Simulation summary

When monoclinic AgTiNbO$_{5}$ [C2/m] is calculated with PET-MAD, harmonic, on a structure that the potential relaxed and DFT didn't, the lowest optical phonon at Γ (negative if imaginary) by a learned potential is 40 cm⁻¹, the highest phonon at Γ without the LO shift by a learned potential is 855 cm⁻¹, the lowest phonon among the waves that double the cell (negative if imaginary) by a learned potential is 16 cm⁻¹, the most imaginary phonon (negative, or 0 if there is none) by a learned potential is 0 cm⁻¹, the top of the phonon spectrum by a learned potential is 856 cm⁻¹ and the mean phonon frequency by a learned potential is 338 cm⁻¹.
We ran r²SCAN on rhombohedral ZnScO$_{2}$ [R$\bar{3}$m] and found that its formation energy is -2.6 eV per atom.